Calculations on HfPb2Pt5 (I4/mmm) with DFT-HSE06 (remark: doubtful: the cell and its end members may not have kept one structure) yield an excess enthalpy over a mechanical mixture of Pm-3m Hf3Pb and Pm-3m Pt3Pb of -170.9 meV per atom. With DFT-HSE06, we obtain for Nb substituting for W in WVO4 (P-421m) (25% Nb) a maximum site-projected spin moment of 1.859 μB. With DFT-r2SCAN, we obtain for the (110) surface plane of Ge2Ir (Fm-3m) (8.4 Å thin film) a WF of 4.8 eV. With DFT-PBEsol, we obtain for Mn3Se2Sn2 (R-3m) an electronic DOS in a window of about ±0.4 eV centered on the Fermi energy of 0.556 states/eV per atom, a DOS spin polarization near E_F of -19.14 % and a maximum site-projected spin moment of 1.856 μB. Calculations on the neutral tellurium vacancy (site 5 of 5) in Pd3Te10Zr2 (P-1) (30-atom cell, μ_i = μ_i(pure element)) with r2SCAN+D3(BJ) (remark: doubtful: it includes the strain energy of another functional's geometry) yield a ΔE_f of 1.3 eV. With DFT-HSE06, we obtain for a neutral N vacancy (next to 4 In) in In3AlN4 (Pmm2) (32-atom cell, from the pure elements) (remark: doubtful: it includes the strain energy of another functional's geometry) a ΔE_f of 1.9 eV. Calculations on the neutral aluminum vacancy (next to 5 Al, 5 Cu and 2 Zr) in Al7Cu5Zr (C2) (supercell of 26 atoms) with DFT-PBEsol yield an electronic DOS in a window of about ±0.4 eV centered on the Fermi energy of 0.297 states/eV per atom. With DFT-HSE06, we obtain for the (101) surface plane of CdFrP (P4/nmm) (8.0 Å thin film) a calculated E_g^dir of 0.694 eV. Calculations on the (110) surface plane of BaLa2Zn3 (P4/mmm) (10.7 Å thin film) with DFT-HSE06 yield a WF of 2.8 eV. Calculations on a lithium substitutional on zinc (site 2 of 3) in Ba2In3SnZn4 (P-4m2) (on 1 of 16 sublattice sites) with DFT-HSE06 yield a ΔE_sub of -0.1 eV. Calculations on AlBCu4Ga2S8 (C2) with PET-OMAD-S (machine-learned potential) yield a bulk modulus B_0 of 90 GPa. Calculations on the (100) surface of BeCN2 (I-4m2) (11.8 Å film) with HISS yield a calculated electronic band gap of 5.9 eV.